At the DFT-HSE06 level, substitutional fluorine on the carbon site (FC) (site 3 of 3) in Ta$_{4}$Cr$_{3}$C$_{7}$ (R3, no. 146) (7.14% F-doped) shows a density of states within about 0.4 eV of the Fermi level of 0.179 states/eV per atom, a spin polarisation near the Fermi level of -7.59 %, a net spin moment of the cell of 13.24 μB and a largest spin moment on one atom of 2.484 μB.
According to TASK, α-CV$_{2}$(001) (12.5-Å-thick slab) has a work function of 2.59 eV.
According to DFT (LDA), CsTl$_{2}$NbTe$_{4}$(100) (I$\bar{4}$2m, no. 121) (12.3-Å-thick slab) has an ionization energy of 5.09 eV.
According to AM05, a neutral vacancy on the aluminum sublattice (VAl) in ordered In$_{0.5}$Al$_{0.5}$O (R$\bar{3}$m, no. 166) (28 atoms per supercell, pure elements as reference) (remark: doubtful: it includes the strain energy of another functional's geometry) has a formation energy of 10.63 eV.
At the SCAN+rVV10 level, BaCaZn(110) (C2/m, no. 12) (8.5-Å-thick slab) shows a work function of 2.34 eV.
According to DFT-r2SCAN, substitutional silicon on the tin site (SiSn) in L12 Pt$_{3}$Sn (Pm$\bar{3}$m, no. 221) (12.5% Si-doped) has a density of states within about 0.4 eV of the Fermi level of 0.331 states/eV per atom.
According to TM, Rb$_{2}$LiRhBr$_{6}$(10$\bar{1}$0) (P$\bar{3}$m1, no. 164) (6.3-Å-thick slab) has an electron affinity of 3.48 eV.
According to optB86b-vdW, Hf substituting for Ta (14-fold site) in Ta5Al3 (Fmmm) (1 in 20) (remark: doubtful: it includes the strain energy of another functional's geometry) has a substitution energy of 0.16 eV.
According to optB88-vdW, In$_{4}$Al$_{2}$N$_{5}$As (Cm, no. 8) has a density of states within about 0.4 eV of the Fermi level of 0.077 states/eV per atom.
According to DFT-r2SCAN, V$_{4}$CrMo$_{4}$ (C2/m, no. 12) has a density of states within about 0.4 eV of the Fermi level of 0.711 states/eV per atom and an energy of mixing from V4Mo5 and V4Cr5 in the C2/m structure of 23.06 meV/atom.
At the PET-MAD-S 1.6+D3(BJ) (machine-learned potential) level, a two-dimensional crystal of ordered Sn$_{0.8}$Ge$_{0.2}$S$_{0.2}$Se$_{1.8}$ (Cm, no. 8) (layer count 1) shows a cleavage energy of 0.31 J/m².
At the DFT-r2SCAN level, substitutional niobium on the titanium site (NbTi) (site 1 of 2) in Ti$_{3}$Rh$_{2}$NiGaAl$_{2}$ (Amm2, no. 38) (16.7% Nb-doped) shows a lattice constant a of 3.001 Å, a lattice constant b of 12.34 Å, a lattice constant c of 7.111 Å, a mean distance from the doped site to its 13 nearest neighbours of 2.831 Å and a change in volume per atom of 0.487 %.